Calculated properties

crystal, space group, system, method, remark, result
Mo1 O6 Zn3, "R3, No. 146", -1% isotropic strain within the (0001) plane, r2SCAN meta-GGA, -, "lowest zone-center optical phonon frequency (negative if imaginary) 65.64 cm⁻¹; relative permittivity εr (electronic contribution, averaged over directions) 5.632; directionally averaged long-wavelength refractive index 2.373; Δn (ne − no) -0.078"
Al2 As1 P1, "P-4m2, No. 115", uniaxially strained by +1.2% along [001], HSE06 hybrid DFT, -, calculated bandgap energy 1.88 eV
Co1 Ge2 Zr1, "P4/nmm, No. 129", -, HSE06 hybrid DFT, without LO-TO splitting, ω_max(Γ) 325 cm⁻¹
Co1 Cu10 Ni1, "C2/m, No. 12", -, r2SCAN meta-GGA, -, calculated density 9.169 g/cc; mean nearest-neighbour (NN) spacing 2.509 Å; cell length a 8.394 Å; b lattice parameter 7.590 Å; unit-cell edge length c 4.356 Å; β (conventional cell) 100.6 degrees